DFT results

TaSn2 (P6222, hexagonal); BLYP; density of states N(E) averaged over approximately E_F ± 0.2 eV: 0.498 states/eV per atom
Ta2V3W (R-3m, rhombohedral), biaxially strained by +1% in the (11-20) plane; LDA (remark: doubtful: the average over energy may be far from the value at the Fermi level itself, and can even change the other way); density of states N(E) averaged over approximately E_F ± 0.2 eV: 0.540 states/eV per atom
Zr3N (P6322); r²SCAN (remark: doubtful: the average over energy may be far from the value at the Fermi level itself, and can even change the other way); density of states N(E) averaged over approximately E_F ± 0.2 eV: 0.525 states/eV per atom
V6MoFe (Pm-3, cubic); LDA; density of states N(E) averaged over approximately E_F ± 0.2 eV: 1.069 states/eV per atom
AgCu3 (C2/m), +2.4% biaxial strain in the (001) plane; SCAN; density of states N(E) averaged over approximately E_F ± 0.2 eV: 0.297 states/eV per atom; avg. Fermi velocity v_F: 10.32 10⁵ m/s
Si4CGe3 (P3m1); PBEsol; density of states N(E) averaged over approximately E_F ± 0.2 eV: 0.145 states/eV per atom; G_H: 50.89 GPa; polycrystalline Young's modulus (Hill): 128.5 GPa; c11: 145.5 GPa; c12: 65.70 GPa; c13: 41.27 GPa
AgMnAuAsTe4 (I-4); BEEF-vdW; density of states N(E) averaged over approximately E_F ± 0.2 eV: 0.304 states/eV per atom; spin polarisation of the electronic states near the Fermi level: 72.22 %; largest local spin magnetic moment μ_spin: 3.988 μ_B
NbSnPtTe6 (R3, rhombohedral), biaxially strained by -2% in the (0001) plane; r2SCAN+SOC; density of states N(E) averaged over approximately E_F ± 0.2 eV: 0.455 states/eV per atom
VTe2 (P-3m1, trigonal); HSE06; density of states N(E) averaged over approximately E_F ± 0.2 eV: 0.380 states/eV per atom; spin polarisation of the electronic states near the Fermi level: 37.99 %; largest local spin magnetic moment μ_spin: 1.898 μ_B
TaCo (Immm, orthorhombic); vdW-DF-C09; density of states N(E) averaged over approximately E_F ± 0.2 eV: 0.843 states/eV per atom
HfNb2MoC4 (C2/m, monoclinic), uniaxial [001] strain of +1.5%; MS-PBEl; density of states N(E) averaged over approximately E_F ± 0.2 eV: 0.398 states/eV per atom; energy relative to the unstrained structure: 2.844 meV atom⁻¹; uniaxial stress σ (positive in tension): 5.422 GPa
Nb3SnGe5 (C2, monoclinic), fixed V3SnGe5 cell; SOGGA11; density of states N(E) averaged over approximately E_F ± 0.2 eV: 0.392 states/eV per atom
AuAgPd2In (R3m), on the lattice of AuAgCu2In; HSE06; density of states N(E) averaged over approximately E_F ± 0.2 eV: 0.243 states/eV per atom
Br (I4/mmm, tetragonal); vdW-DF3-opt1; density of states N(E) averaged over approximately E_F ± 0.2 eV: 0.424 states/eV per atom; avg. Fermi velocity v_F: 12.87 10⁵ m/s
Sr4GaSi3 (Pmm2, orthorhombic), uniaxial [001] strain of +1%; PBEsol+D3(BJ); density of states N(E) averaged over approximately E_F ± 0.2 eV: 0.382 states/eV per atom
Pu (Fddd, orthorhombic), biaxially strained by +3.6% in the (010) plane; r²SCAN; density of states N(E) averaged over approximately E_F ± 0.2 eV: 2.088 states/eV per atom; avg. Fermi velocity v_F: 2.416 10⁵ m/s; energy relative to the unstrained structure: 54.25 meV atom⁻¹; average of the two in-plane principal stresses (tension taken as positive): 13.19 GPa
MoAu3 (R-3m, rhombohedral); r²SCAN (remark: doubtful); density of states N(E) averaged over approximately E_F ± 0.2 eV: 0.646 states/eV per atom
AuHgGa2 (Cmcm); TM; density of states N(E) averaged over approximately E_F ± 0.2 eV: 0.354 states/eV per atom
Mg4CuGa (I422); mBEEF; density of states N(E) averaged over approximately E_F ± 0.2 eV: 0.352 states/eV per atom
Hf2InC MAX phase, uniaxial [1-100] strain of -2%; vdW-DF2; density of states N(E) averaged over approximately E_F ± 0.2 eV: 0.255 states/eV per atom
Mg3La3NiPd2 (P-62m, hexagonal); r2SCAN+rVV10; density of states N(E) averaged over approximately E_F ± 0.2 eV: 0.732 states/eV per atom
TiReSTe3 (P3m1, trigonal); LDA; density of states N(E) averaged over approximately E_F ± 0.2 eV: 0.626 states/eV per atom
VPd2 (Immm, orthorhombic), biaxially strained by +2% in the (010) plane; r2SCAN+SOC; density of states N(E) averaged over approximately E_F ± 0.2 eV: 0.831 states/eV per atom; avg. Fermi velocity v_F: 3.844 10⁵ m/s
AsSb (P63mc, hexagonal); r2SCAN+D3(BJ); density of states N(E) averaged over approximately E_F ± 0.2 eV: 0.346 states/eV per atom; avg. Fermi velocity v_F: 4.422 10⁵ m/s; energy relative to the C2/m phase: 208.1 meV atom⁻¹
HfO (I41md, tetragonal); PBEsol; density of states N(E) averaged over approximately E_F ± 0.2 eV: 0.198 states/eV per atom; avg. Fermi velocity v_F: 2.360 10⁵ m/s
Nb3Ru4Ni (I4/mmm, tetragonal); HSE06; density of states N(E) averaged over approximately E_F ± 0.2 eV: 0.179 states/eV per atom; spin polarisation of the electronic states near the Fermi level: 11.80 %; largest local spin magnetic moment μ_spin: 0.980 μ_B
Ni3Pd3InSn (Pm, monoclinic); r²SCAN; density of states N(E) averaged over approximately E_F ± 0.2 eV: 0.747 states/eV per atom
Ba2SnP2 (Immm, orthorhombic); HSE06; density of states N(E) averaged over approximately E_F ± 0.2 eV: 0.131 states/eV per atom
Hf3TiAu6 (Amm2); r²SCAN; density of states N(E) averaged over approximately E_F ± 0.2 eV: 0.513 states/eV per atom; spin polarisation of the electronic states near the Fermi level: -1.39 %; largest local spin magnetic moment μ_spin: 1.030 μ_B
Sr2Ca3Pt2 (C2/m); LDA; density of states N(E) averaged over approximately E_F ± 0.2 eV: 0.379 states/eV per atom
Ag7In (Fmmm), on the lattice of Ag7Al; OFR2; density of states N(E) averaged over approximately E_F ± 0.2 eV: 0.273 states/eV per atom
Sc3Sb2Te (P-3m1), on the lattice of Y3Sb2Te; LDA; density of states N(E) averaged over approximately E_F ± 0.2 eV: 0.433 states/eV per atom